Simulation summary

r2SCAN on HSE06 geometries run on Si, nearest-neighbor Al(Si)–v(Si) pair, charge -2, spin 1/2, about C2h symmetry, nucleus: Si with 4 Si at 2.35 to 2.36 Å, 3.98 Å from the atom with the most spin, mean of 4 alike (remark: the isotropic part lacks core polarization) finished: A_iso(²⁹Si) = -8.59 MHz, ²⁹Si anisotropic hyperfine parameter b (with A∥ = a + 2b) = -2.38 MHz
PBEsol on HSE06 geometries run on 4H-SiC in No. 186, nearest-neighbor v(Si)–F(i) pair, 4H polytype, charge -2, spin 1/2, on the quasi-cubic site of Si, about Cs symmetry, nucleus: Si with 4 C at 1.86 to 1.89 Å, 4.55 Å from the atom with the most spin, mean of 2 alike (remark: rough, as it's sensitive to the k-mesh; the isotropic part lacks core polarization) finished: A_iso(²⁹Si) = -1.28 MHz, ²⁹Si anisotropic hyperfine parameter b (with A∥ = a + 2b) = -1.68 MHz
PBEsol on HSE06 geometries run on β-Si3N4, B(Si) center, charge 0, spin 1/2, about Cs symmetry, nucleus: Si with 4 N at 1.72 to 1.81 Å, 1.81 Å from the atom with the most spin, mean of 2 alike (remark: the isotropic part lacks core polarization) finished: A_iso(²⁹Si) = 18.5 MHz, ²⁹Si anisotropic hyperfine parameter b (with A∥ = a + 2b) = 0.23 MHz